MnV2O4 (I41/amd), start: HSE06 / G0W0@HSE06 / G₀W₀(HSE06) fundamental gap: 3.06 eV / minimum direct quasiparticle gap within a single spin channel (G_0W_0, HSE06 starting point): 3.09 eV / exchange splitting of the conduction band minimum from G0W0 on top of HSE06: 0.13 eV / VBM spin splitting (G0W0, HSE06 starting point): 0.93 eV
LiRuF4 (Cmmm) / a learned potential, on a structure that the potential relaxed and DFT didn't / volume of the MLFF-optimized structure without DFT optimization: 11.02 Å3/atom / MLFF formation energy E_form of the MLFF-optimised structure without DFT re-optimisation: -2.195 eV atom⁻¹ / machine-learned force field energy above the hull of competing phases (MLFF-optimised geometry, not optimised by DFT): 12 meV per atom